First-principles data

Formula; Symmetry; System; Theory; Remark; Result
wurtzite ZnO; -; substitutional N on the O site, neutral charge state, 1 unpaired electron, defect concentration 1 × 10²⁰ cm⁻³; HSE06 (partly with r2SCAN force constants) + T-matrix and Boltzmann transport; "the same calculation in r2SCAN missed its lab check; leaves out scattering by the defect's spin or reorientation; the change in the bonds probably reaches beyond the atoms calculated"; "average phonon-defect scattering rate at 1.5 THz due to force-constant changes only 12 ns⁻¹; average phonon-defect scattering rate at 2 THz due to force-constant changes only 27 ns⁻¹; average phonon-defect scattering rate at 3 THz due to force-constant changes only 29 ns⁻¹; average phonon-defect scattering rate at 4 THz due to force-constant changes only 16 ns⁻¹"
rhombohedral GaInZnO4; No. 160; substitutional Al on the In site, ordered structure, neutral charge state, defect concentration 1×10²⁰ cm⁻³; PBEsol (partly with r2SCAN force constants) + T-matrix and Boltzmann transport; "the same calculation in r2SCAN missed its lab check; the real, disordered material conducts heat much less well"; "average phonon-defect scattering rate at 1 THz due to force-constant changes only 0.071 ns⁻¹; average phonon-defect scattering rate at 1.5 THz due to force-constant changes only 0.37 ns⁻¹"